Computed values

Task: estimate the r2SCAN result for ThIrPtSi2 [P4/nmm, no. 129].
Answer: ΔHf -1.21 eV/atom

Task: estimate the r2SCAN result for Lu3TlC [Pm-3m, no. 221].
Answer: shear modulus 82 GPa and Young's modulus 191 GPa

Task: estimate the HSE06 result for K3AgAu2Bi2 [Pm, no. 6].
Answer: calculated energy band gap 0.61 eV

Q: What does r2SCAN give for NiMn2O4 [Fd-3m]?
A: The site magnetic moment (max.) is 3.83 Bohr magnetons, the magnetisation μ0M is 0.96 T and the unsigned degree of spin polarisation at EF is 100 %.
Experimentally, it has a saturation moment per atom of 0.0943 μB (cation distribution parameter y = 0.80).

Q: What does r2SCAN give for Eu3BN2Cl3 [C2, no. 5]?
A: The magnetization M is 2.33 μB/atom.

Task: estimate the HSE06 result for LiBe3O3F [R-3m, no. 166].
Answer: calculated energy band gap 9.57 eV

Q: What does r2SCAN give for SrRu2O6 [R32]?
A: The volume is 12.4 Å³ per atom.

Task: estimate the r2SCAN result for LiAgF3 [Pca21, no. 29].
Answer: ΔHf -2.02 eV/atom

Q: What does HSEsol give for lithium aluminum diselenide [I-42d, no. 122]?
A: The magnetization M is 0.00 μB/atom.

Q: What does r2SCAN+U give for Co2TeO6 [P21212, no. 18]?
A: The ΔHf is -1.13 eV/atom.

Q: What does G₀W₀@r2SCAN, before the exciton give for calcite-type aluminium orthoborate?
A: The calculated QP gap Eg (G₀W₀, no e–h interaction) is 9.44 eV.

Task: estimate the PBE+U result for lithium nickel vanadate [Imma, no. 74].
Answer: volume 10.3 Å³ per atom

Task: estimate the r2SCAN result for RbPb [C2/c, no. 15].
Answer: calculated energy band gap 0.61 eV

Q: What does r2SCAN give for HfVCo2 [Fm-3m, no. 225]?
A: The ΔHf is -0.22 eV/atom.

Q: What does r2SCAN+rVV10 give for MgNi(OH)6 [R3, no. 146]?
A: The density is 3.11 g/cm3, the energy relative to competing phases is 24 meV per atom and the crystal binding energy relative to isolated atoms is 4.02 eV/atom.

Task: estimate the HSEsol result for AgSbBr6 [R-3, no. 148].
Answer: calculated energy band gap 1.27 eV

Q: What does r2SCAN give for Zr2V3Co [R-3m, no. 166]?
A: The ΔHf is -0.10 eV/atom.

Q: What does r2SCAN give for OsO3 [P6/mmm]?
A: The volume is 14.1 Å³ per atom.

Q: What does r2SCAN give for MnSn2 [I4/mcm]?
A: The shear modulus is 41 GPa and the Young's modulus is 100 GPa.

Task: estimate the r2SCAN result for LiY3Mn3Ge2 [P-62m, no. 189].
Answer: magnetization M 0.00 μB/atom

Q: What does r2SCAN give for Fe8Co3Rh5 [Pm-3m]?
A: The density is 9.25 g/cm3, the energy relative to competing phases is 28 meV per atom, the crystal binding energy relative to isolated atoms is 5.12 eV/atom and the DOS(EF) is 0.73 per eV per atom.

Q: What does G0W0 with the Bethe-Salpeter equation (from r2SCAN) give for NaBeN [Pnma, no. 62] (remark: estimated for the indirect exciton, with the direct one at 3.38 eV)?
A: The calculated optical energy gap from BSE on top of G0W0 is 3.23 eV.

Q: What does r2SCAN give for LiAlW2O8 [P2, no. 3]?
A: The calculated energy band gap is 3.33 eV.

Q: What does r2SCAN+U give for potassium tetrachloromanganate(II) [I212121, no. 24]?
A: The ΔHf is -1.87 eV/atom.